DFT results

[r2SCAN+rVV10] KVHCl₂ [Cmcm, no. 63]: magnetic moment = 0.00 μB/atom
[r2SCAN+U] LiNi₅O₅F [P4/mmm, no. 123]: density = 6.10 g/cc, E_hull (compound itself excluded from the hull) = 35 meV per atom
[r²SCAN] samarium tantalate (SmTaO₄) [P2/c, no. 13]: formation energy = -3.54 eV/atom
[r²SCAN] calcium rhodium silicide Ca₅Rh₉Si₄ [P-6m2, no. 187]: magnetic moment = 0.00 μB/atom
[r2SCAN+U] BaFe2CmO5 [P4/mmm]: formation energy = -2.51 eV/atom
[HSE] Sr2CdUO6 [P21/c]: atomic volume = 14.9 Å3/atom
[GGA-PBE] Ca₄Be₅B₂N₈ [Cmm2, no. 35], no spin: density = 2.71 g/cc, cohesive energy = 5.33 eV/atom
[BEEF-vdW] Mg2CdP2 [P-4m2]: atomic volume = 22.8 Å3/atom
[r²SCAN] sodium beryllium nitride NaBeN [Cmce, no. 64]: density = 2.36 g/cc, E_hull (compound itself excluded from the hull) = -50 meV per atom, cohesive energy = 3.97 eV/atom
[HSEsol] thallium lanthanum selenide TlLaSe₂ [I4₁/amd, no. 141]: theoretical smallest direct band-gap energy Eg,dir = 1.84 eV, density = 6.93 g/cc, E_hull (compound itself excluded from the hull) = 63 meV per atom
[r2SCAN+rVV10] potassium germanium chloride (KGeCl₃) [P2₁/m, no. 11]: formation energy = -1.54 eV/atom
[r²SCAN] intermetallic SrHgSn [P3m1, no. 156]: atomic volume = 30.8 Å3/atom
[a fit to the RPA's screening (on r2SCAN's bands)] beta-GaS [P63/mmc]: screening wave vector = 1.24 Å⁻¹
[r2SCAN+rVV10] potassium diiodoaurate (KAuI₂) [I4/mcm, no. 140]: shear elastic modulus = 6 GPa, Young's modulus E = 15 GPa
[r²SCAN] lithium copper sulfide Li₂Cu₅S₅ [R3m, no. 160]: formation energy = -0.55 eV/atom
[r2SCAN0] B₄O₄F₄ [I4/mmm, no. 139]: formation energy = -2.80 eV/atom [lab value: B3O3F3 (phase not stated): formation enthalpy -2454 kJ/mol (298.15 K, solution calorimetry)]